Computed values

Calculations on a neutral Fe-on-Ti antisite (site 1 of 2) in Ti3FeS6 in P-31c (40-atom cell) with PBEsol+DMFT yield a largest lasting moment of a d shell in the paramagnet of 3.014 μB and a largest instantaneous moment of a d shell of 3.147 μB.
With PBEsol+DMFT, we obtain for TiSrF5 in C2/c a largest lasting moment of a d shell in the paramagnet of 0.983 μB and a largest instantaneous moment of a d shell of 1.212 μB.
Calculations on a tin dopant on a bismuth site in Bi2Fe in I4/mcm (1 out of 16) with PBEsol+DMFT yield a largest lasting moment of a d shell in the paramagnet of 2.077 μB and a largest instantaneous moment of a d shell of 2.446 μB.
With PBEsol+DMFT, we obtain for AlCo2Ti in Imm2 a largest lasting moment of a d shell in the paramagnet of 0.161 μB, a largest instantaneous moment of a d shell of 1.623 μB and a mass enhancement of the quasiparticles of 1.316.
Calculations on NiLaSiN (100) in P4/nmm (5.7 Å slab) with PBEsol+DMFT yield a largest lasting moment of a d shell in the paramagnet of 0.065 μB, a largest instantaneous moment of a d shell of 0.990 μB and a mass enhancement of the quasiparticles of 1.147.
Calculations on a cadmium dopant on an indium site in In2PdRh in P4/mmm (1 out of 16) with PBEsol+DMFT yield a largest lasting moment of a d shell in the paramagnet of 0.093 μB and a largest instantaneous moment of a d shell of 1.140 μB.
Calculations on GaFeMn2N in P4/mmm with PBEsol+DMFT yield a largest lasting moment of a d shell in the paramagnet of 1.362 μB and a largest instantaneous moment of a d shell of 2.347 μB.
With PBEsol+DMFT, we obtain for a freestanding sheet of V3TaTe8 in R-3m (1-layer slab) a largest lasting moment of a d shell in the paramagnet of 1.392 μB, a largest instantaneous moment of a d shell of 2.267 μB and a mass enhancement of the quasiparticles of 2.467.